Simulation summary

Compound, Symmetry, Theory, Vibrational contribution to the free energy at 50 K [meV atom⁻¹], Vibrational contribution to the free energy at 100 K [meV atom⁻¹], Vibrational contribution to the free energy at 200 K [meV atom⁻¹], Vibrational contribution to the free energy at 298 K [meV atom⁻¹], Vibrational contribution to the free energy at 600 K [meV atom⁻¹], Vibrational contribution to the free energy at 1000 K [meV atom⁻¹]
SnGeSi2, "I-42d, no. 122", DFT-r2SCAN, 44, 41, 26, 2, -112, -322
Ag3GeP7, "P21/m, no. 11", DFT-r2SCAN, 43, 40, 24, -1, -119, -334
Co2TiGa, Fm-3m, DFT-r2SCAN, 40, 39, 27, 4, -105, -310
AgHfO(PO4), C2/c, DFT-r2SCAN, 76, 73, 60, 41, -53, -231